First-principles data

compound  system  functional  shortest bond length from Ti to the ligand's phosphoryl O [Å]  longest bond length from Ti to the ligand's phosphoryl O [Å]  bond length from Ti to oxo [Å]  shortest bond length from Ti to water [Å]  longest bond length from Ti to water [Å]
[TiO(C$_2$H$_6$O$_7$P$_2$)(H$_2$O)$_3$] (solvent: water)  distorted octahedral, singlet, ligand bound by 2 phosphoryl O, protonated at alcohol O and phosphoryl O ×2; ligand, in any protonation state: 1-hydroxyethane-1,1-diphosphonate  B3LYP-D4/C-PCM with no outer waters  1.965  1.989  1.636  2.112  2.366